Computed values

DFT (PBEsol) predicts that a (001) slab of tetragonal germanium dioxide (d_slab = 8.7 Å) has a mean nearest-neighbour distance of 1.831 Å, a height difference between the highest and lowest nuclei in the film of 7.589 Å and a shortest interatomic contact of 1.804 Å.
DFT (PBEsol) predicts that the (100) surface of CeCu2SiGe (I4mm) (4.1 Å film) has a mean nearest-neighbour distance of 2.466 Å, a height difference between the highest and lowest nuclei in the film of 2.496 Å and a shortest interatomic contact of 2.314 Å.
DFT (PBEsol) predicts that a (11-20) slab of In2AlSb2As (P3m1) (d_slab = 8.9 Å) has a mean nearest-neighbour distance of 2.633 Å, a height difference between the highest and lowest nuclei in the film of 7.655 Å and a shortest interatomic contact of 2.425 Å.
PBE+D3(BJ) predicts that a 2D slab of ordered InSe0.5S0.5 (R3m) (4 monolayers) has a mean nearest-neighbour distance of 2.593 Å, a thickness between the outermost atoms of 29.81 Å and a mean interlayer d-spacing of 8.179 Å.
DFT (PBEsol) gives a (10-11) slab of PdIr (R-3m) (d_slab = 9.4 Å) a mean nearest-neighbour distance of 2.645 Å, a height difference between the highest and lowest nuclei in the film of 8.756 Å and a shortest interatomic contact of 2.592 Å.
DFT (PBEsol) gives a (100) slab of MgFeF4 (Cmmm) (d_slab = 10.0 Å) a mean nearest-neighbour distance of 1.979 Å, a height difference between the highest and lowest nuclei in the film of 9.238 Å and a shortest interatomic contact of 1.881 Å.
DFT (PBEsol) predicts that a (010) slab of FeNiB2 (P2_1/m) (d_slab = 7.5 Å) (remark: doubtful) has a mean nearest-neighbour distance of 1.921 Å, a height difference between the highest and lowest nuclei in the film of 5.935 Å and a shortest interatomic contact of 1.761 Å.
r2SCAN meta-GGA predicts that a (101) slab of theta-Al2Cu (d_slab = 9.4 Å) has a mean nearest-neighbour distance of 2.484 Å, a height difference between the highest and lowest nuclei in the film of 8.111 Å and a shortest interatomic contact of 2.421 Å.
DFT (PBE) gives the (010) surface of WMoC (P21212) (7.8 Å film) a mean nearest-neighbour distance of 2.091 Å, a height difference between the highest and lowest nuclei in the film of 6.452 Å and a shortest interatomic contact of 2.076 Å.
r2SCAN meta-GGA gives a (11-20) slab of alumina (Al2O3) (R3m) (d_slab = 6.0 Å) a mean nearest-neighbour distance of 1.771 Å, a height difference between the highest and lowest nuclei in the film of 4.947 Å and a shortest interatomic contact of 1.679 Å.
r2SCAN meta-GGA gives a (110) slab of InGa2P3 (Cmc2_1) (d_slab = 7.7 Å) a mean nearest-neighbour distance of 2.357 Å, a height difference between the highest and lowest nuclei in the film of 7.364 Å and a shortest interatomic contact of 2.291 Å.
DFT (PBEsol) gives a (010) slab of LiSr2Ge3 (Pnnm) (d_slab = 5.9 Å) a mean nearest-neighbour distance of 2.780 Å, a height difference between the highest and lowest nuclei in the film of 4.784 Å and a shortest interatomic contact of 2.507 Å.
DFT (PBEsol) predicts that a (100) slab of HfWO4 (Cmmm) (d_slab = 13.5 Å) has a mean nearest-neighbour distance of 1.968 Å, a height difference between the highest and lowest nuclei in the film of 13.25 Å and a shortest interatomic contact of 1.885 Å.
rVV10 gives a 2D slab of GeBi2Te4 (R-3m) (2 monolayers) a mean nearest-neighbour distance of 3.086 Å, a thickness between the outermost atoms of 25.18 Å and a mean interlayer d-spacing of 14.01 Å.
DFT (PBEsol) predicts that a (0001) slab of Ta2WCo9 (R-3m) (d_slab = 6.1 Å) has a mean nearest-neighbour distance of 2.466 Å, a height difference between the highest and lowest nuclei in the film of 4.078 Å and a shortest interatomic contact of 2.455 Å.
DFT (PBEsol) predicts that a (100) slab of ordered MnSi0.5Ge0.5 (P2_1) (d_slab = 4.6 Å) has a mean nearest-neighbour distance of 2.380 Å, a height difference between the highest and lowest nuclei in the film of 3.248 Å and a shortest interatomic contact of 2.330 Å.
DFT (PBE) gives the (100) surface of Pt2GeSi (Pmma) (7.5 Å film) a mean nearest-neighbour distance of 2.479 Å, a height difference between the highest and lowest nuclei in the film of 5.271 Å and a shortest interatomic contact of 2.472 Å.
DFT (PBE) gives a (110) slab of L10 MgIn (d_slab = 11.6 Å) a mean nearest-neighbour distance of 3.174 Å, a height difference between the highest and lowest nuclei in the film of 9.521 Å and a shortest interatomic contact of 3.166 Å.
DFT (PBEsol) predicts that the (100) surface of marcasite-type RuP2 (Pnnm) (5.1 Å film) has a mean nearest-neighbour distance of 2.231 Å, a height difference between the highest and lowest nuclei in the film of 4.019 Å and a shortest interatomic contact of 2.220 Å.
r2SCAN meta-GGA predicts that a (11-20) slab of lanthanum yttrium oxide (LaYO3) (P-3m1) (d_slab = 7.5 Å) has a mean nearest-neighbour distance of 2.240 Å, a height difference between the highest and lowest nuclei in the film of 6.134 Å and a shortest interatomic contact of 2.105 Å.
DFT (PBEsol) gives a (010) slab of nickel trialuminide (NiAl3) (C2/m) (d_slab = 4.2 Å) a mean nearest-neighbour distance of 2.589 Å, a height difference between the highest and lowest nuclei in the film of 3.003 Å and a shortest interatomic contact of 2.435 Å.
DFT (PBE) predicts that a (11-20) slab of Sn2CGe (P3m1) (d_slab = 7.9 Å) has a mean nearest-neighbour distance of 2.291 Å, a height difference between the highest and lowest nuclei in the film of 7.476 Å and a shortest interatomic contact of 2.108 Å.
DFT (PBE) gives a (001) slab of Cu5Al (P2/m) (d_slab = 19.0 Å) a mean nearest-neighbour distance of 2.566 Å, a height difference between the highest and lowest nuclei in the film of 16.89 Å and a shortest interatomic contact of 2.557 Å.
DFT (PBE) predicts that the (100) surface of Co2Cu (C2/m) (9.0 Å film) has a mean nearest-neighbour distance of 2.433 Å, a height difference between the highest and lowest nuclei in the film of 8.505 Å and a shortest interatomic contact of 2.389 Å.
r2SCAN meta-GGA predicts that a (11-20) slab of BaSn5 (P6/mmm) (d_slab = 10.7 Å) has a mean nearest-neighbour distance of 3.108 Å, a height difference between the highest and lowest nuclei in the film of 8.233 Å and a shortest interatomic contact of 2.921 Å.
DFT-LDA gives the (11-20) surface of WMoN2 (P3m1) (7.0 Å film) a mean nearest-neighbour distance of 2.076 Å, a height difference between the highest and lowest nuclei in the film of 5.501 Å and a shortest interatomic contact of 2.016 Å.
DFT (PBE) predicts that a (010)-oriented slab of Zr3RuW2Si3 (t_film ≈ 12 Å, surface ∥ parent {10-10}_hex, Ti replacing the outermost Si) has a mean nearest-neighbour distance of 2.583 Å, a thickness between the outermost atoms of 11.12 Å and a distance from a substituted site to the nearest host atom in the film of 2.492 Å.
DFT (PBEsol) predicts that a (10-10) slab of RuCu (R-3m) (d_slab = 4.5 Å) has a mean nearest-neighbour distance of 2.467 Å, a height difference between the highest and lowest nuclei in the film of 3.951 Å and a shortest interatomic contact of 2.415 Å.
DFT (PBEsol) gives a (11-20) slab of ordered PbTe0.5S0.5 (R-3m) (d_slab = 6.5 Å) a mean nearest-neighbour distance of 2.942 Å, a height difference between the highest and lowest nuclei in the film of 4.626 Å and a shortest interatomic contact of 2.862 Å.
DFT (PBEsol) gives a (11-20) slab of ordered Cd0.5Mg0.5Te (P3m1) (d_slab = 11.4 Å) a mean nearest-neighbour distance of 2.758 Å, a height difference between the highest and lowest nuclei in the film of 9.565 Å and a shortest interatomic contact of 2.714 Å.
DFT (PBE) predicts that a (101) slab of molybdenum mononitride (MoN) (I4/mmm) (d_slab = 5.5 Å) has a mean nearest-neighbour distance of 1.920 Å, a height difference between the highest and lowest nuclei in the film of 4.393 Å and a shortest interatomic contact of 1.824 Å.
PBE+D3(BJ) gives a 2D slab of BiSbTe3 (R3m) (3 monolayers) a mean nearest-neighbour distance of 3.059 Å, a thickness between the outermost atoms of 27.65 Å and a mean interlayer d-spacing of 10.10 Å.